DFT results

## MnV4O5 (Cmcm)
r2SCAN+U results
calculated minimum direct band gap: 1.74 eV

## Si(SO4)2 (R-3)
r2SCAN+rVV10 results
B0: 41 GPa

## Ba2AsN3 (Cmcm)
r²SCAN results
B0: 83 GPa

## Zn7Be7Se10S4 (P3)
r²SCAN results
formation energy: -0.93 eV/atom

## Mn3Br8 (C2/c)
r2SCAN+U+rVV10 results
cell volume per atom: 27.4 Å3/atom

## Co3H (P63/mmc)
r²SCAN results
maximum atomic magnetic moment μ_max: 2.00 μB
magnetic polarization J: 1.74 T
magnitude of the spin polarisation of the Fermi-level density of states: 59 %
magnetic energy difference ΔE = E_other − EFM (lowest-energy other order): 147 meV per magnetic atom

## BeB2O4 (Pna21)
r²SCAN results
shear modulus μ: 168 GPa
elastic modulus: 397 GPa

## Ru3B (P6322), (0001)-oriented surface
r²SCAN results
workfunction: 5.28 eV